Calculated properties

Crystal & Space group & Case & Functional & Remark & Result \\
\hline
bare Si(100), with buckled dimers (p(2×2)) & - & surface Si atom (bonded to 3 Si, and to Hf of the adsorbate; 0.1 Å below the adsorbate-free surface's top heavy atom; one of 2 alike) beside intact adsorbed Hf(NEtMe)4, coverage 0.42 per nm² & r2SCAN+rVV10 & - & Si-Si bond length (min) 2.35 Å; maximum bond distance r$_{max}$(Si–Si) 2.39 Å; interatomic distance of the Si-Hf bond (substrate to adsorbate) 3.17 Å \\
hexagonal lanthana & P$\bar{3}$m1 & vanadium substitutional on lanthanum, overall spin moment 1 μB when the defect charge is +1, 2 μB when it is 0 & DD-r2SCAN & the host also self-traps holes; such values missed their lab check & emission FWHM at 0 K for hole capture in charge state 0 0.57 eV \\
ZnO:Y (P6₃mc) with [Y] = 5.9×10²⁰ cm⁻³ (1.39% of Zn sites) & - & periodic dopants in charge state q = 0, undoped lattice parameters from r2SCAN, w/o SOC & r2SCAN meta-GGA & not checked against measurements & Fermi level position above the CBM 0.857 eV \\
w-aluminum nitride & - & (Zr$_\text{Al}$ + Si$_\text{Al}$) complex, charge 0, spin 1, about C1 symmetry, nucleus: Al with 4 N at 1.83 to 1.90 Å, 3.21 Å from the atom with the most spin & DD-PBE0 on HSE06 geometries & - & ²⁷Al C$_{Q}$ -4.07 MHz; integrated spin magnetization in the atom's Voronoi volume 0.018 electrons \\
amorphous In-Ga-O with In:Ga = 3:1 & - & O atom (neighbours In at 2.06 Å (which has 5 O), In at 2.09 Å (4 O), In at 2.14 Å (6 O); 3.53 Å from the defect) at an O vacancy (charge +2; the missing O was bonded to 3 In; nearest metals In at 2.5 Å, In at 2.6 Å, In at 2.9 Å, Ga at 3.1 Å and In at 3.2 Å), convolved with a 1 eV broadening function, energies calibrated on the observed peak of ZnO & LAK with a full core hole on r2SCAN geometries & such values missed their lab check; a learned potential made the glass; includes a lasting rearrangement of the glass & rising-edge energy at 0.25 Mb in the O K-edge absorption spectrum 530.99 eV; O K-edge XAS centroid (528–548 eV) 538.25 eV; O K-edge XAS peak position (1st of 5 peaks) 532.5 eV; position of the 2nd of 5 oxygen K-edge absorption peaks 536.3 eV; energy of the 3rd of 5 peaks in the O K-edge XAS spectrum 540.8 eV; position of the 4th of 5 absorption peaks at the O K edge 544.3 eV \\
hydroxylated bixbyite In$_{2}$O$_{3}$(111) with 3.4×10¹⁴ cm⁻² bridging OH groups & - & reaction OH* + H2S → SH* + H2O (surface group's replacement), slab model with a 1.78 nm² lateral cell & ωB97M-V//r2SCAN+rVV10 & not checked against measurements; a barrierless path may exist; the product isn't quite the equation's; the saddle may be that of another motion & activation barrier from an intermediate 0.15 eV; E$_{TS}$ − E(separated reactants) -0.52 eV; reverse reaction barrier measured from an intermediate 0.55 eV; maximum uphill energy along the full pathway through desorption, from any state to any later one 0.49 eV \\
shorted metal-ferroelectric-metal structure of Pca2_1 Hf$_{0.5}$Zr$_{0.5}$O$_{2}$(001) with Nb-terminated NbN(111) as top and bottom electrodes & - & d = 8 cation planes, ordered cation sublattice, B1-phase NbN strained to be commensurate with the film, one domain, abrupt junctions, P referred to the cubic fluorite parent phase & r2SCAN+rVV10 & not checked against measurements; an electrode reconstructed & electric field across the film thickness (negative when opposing the polarisation) -3.3 MV/cm \\
1T-hafnium disulphide & P$\bar{3}$m1 & Mn$_\text{i}$ defect & r2SCAN+rVV10 & - & Bader charge on Mn for defect charge state q = +2 1.32 e; Bader charge on Mn for defect charge state q = +1 1.21 e \\
reaction SiH3N(CH3)2* → N(CH3)2* + SiH3* on Si-terminated Mo3Si(110) precovered with 3.7 N(CH3)2 per nm² & - & slab area 1.35 × 10⁻¹⁴ cm² per cell & RPBE//rev-vdW-DF2 & the layer rearranges into a higher form than its reference, and a lower one may exist; the search may have missed a lower arrangement of the layer; any barrier to entering the layer is left out & E$_{TS}$ relative to the gas-phase reactant 1.73 eV \\
m-hafnia & - & (Cu$_\text{i}$ + Ba$_\text{Hf}$) complex, global-minimum configuration found for each charge state & DD-r2SCAN & the supercell may bias an open shell's anisotropy; not checked against measurements & algebraically smallest eigenvalue of P$_{ij}$, the elastic dipole tensor, in the 0 charge state (positive if the crystal expands) 26.6 eV; median of the three elastic dipole tensor eigenvalues for the defect with charge 0 (positive when the crystal tends to expand) 30.1 eV; highest principal component of the elastic dipole tensor, P$_{max}$ (charge state 0, positive for expansion of the host) 46.6 eV \\
chlorine interstitial defect in a-In-Ga-O, In/Ga = 1/5 & - & average over sites & HSE06 + transition-state theory with r2SCAN prefactors & a learned potential made the glass; not checked against measurements; a lower hop is often missed; one hop doesn't show how mobile it is & log10 of the lowest-barrier hop rate per second, charge -1, Cl moving to another site, at 100 °C -4.2; log10 of the lowest-barrier hop rate per second, charge -1, Cl moving to another site, at 250 °C 0.7; log10 of the lowest-barrier hop rate per second, charge -1, Cl moving to another site, at 400 °C 3.4 \\
otherwise adsorbate-free GaSb(110) surface & - & reaction PH3(g) + Cl* → PH2* + HCl(g) (exchange with a surface group; the molecule's H atom bonds to the surface group's Cl atom, and the rest of the molecule stays on the surface) at a surface Ga atom, H adsorbed on a neighbouring Sb atom, 1.58 nm² slab cell & r2SCAN+rVV10 & - & ΔZPE_ads before reaction 0.08 eV; ZPE contribution to the overall reaction energy, with reactants and products both at infinite separation -0.03 eV \\
HZO & Pc & (Y$_\text{Zr}$ + Ta$_\text{Hf}$) complex, polar orthorhombic phase, Hf and Zr in alternate (001) planes, charge -1, spin 1/2, about C1 symmetry, nucleus: Y with 7 O at 2.19 to 2.37 Å, part of the defect, 3.71 Å from the atom with the most spin & DD-PBE0 on HSE06 geometries & hardly checked against measurements for such a metal; the isotropic part lacks core polarization & isotropic HFCC of ⁸⁹Y -0.09 MHz; A$_{dip}$(⁸⁹Y) (A∥ = A$_{iso}$ + 2A_dip) -0.10 MHz \\
(101) surface of α-cristobalite SiO$_{2}$ with 4.9 Q³ silanols per nm² & - & reaction O-H* + SiHMe(OEt)2 → O-SiHMe(OEt)* + EtOH (first ligand exchange), simulation box cross-sectional area: 1.63 nm2 & transition-state theory on r2SCAN+rVV10 & this method missed its lab check on barriers & log10 of the rate constant (s⁻¹) for reaction from the adsorbed state at 100 °C -2.1; log10 of the rate constant (s⁻¹) for reaction from the adsorbed state at 200 °C 1.0; log10 of the rate constant (s⁻¹) for reaction from the adsorbed state at 300 °C 3.1; log10 of the rate constant (s⁻¹) for reaction from the adsorbed state at 400 °C 4.5 \\
Sc,F-codoped polar orthorhombic Hf$_{0.5}$Zr$_{0.5}$O$_{2}$ (Pca2₁) with Sc on 3.12% of cation sites and F on 1.56% of anion sites & - & zero stress, single Zr$_{16}$Hf$_{15}$ScO$_{63}$F SQS, single domain, axis 1 ∥ long axis, axis 3 ∥ P (fluorite reference) & DFT-LDA & not checked against measurements & piezoelectric stress constant e33 -1.55 C m⁻²; piezoelectric stress constant e31 -1.21 C m⁻²; piezoelectric stress constant e32 -1.50 C m⁻²; piezoelectric stress constant e15 -0.18 C m⁻²; piezoelectric stress constant e24 0.71 C m⁻² \\
a shorted capacitor of tetragonal (P4mm) PbTiO3 (001) between Au(001) electrodes & - & 16 cation planes thick, ending in TiO2 below and PbO above, fcc Au strained to fit the film, abrupt single-domain model, polarized toward the top interface, planes counted from the interface that the polarization points away from & r2SCAN+rVV10 & not checked against measurements; the electrode is strained by up to 5.7% & cation–anion polar displacement along the film normal in cation plane 7 0.28 Å; cation–anion polar displacement along the film normal in cation plane 8 0.37 Å; cation–anion polar displacement along the film normal in cation plane 9 0.28 Å; cation–anion polar displacement along the film normal in cation plane 10 0.36 Å; cation–anion polar displacement along the film normal in cation plane 11 0.28 Å; cation–anion polar displacement along the film normal in cation plane 12 0.36 Å \\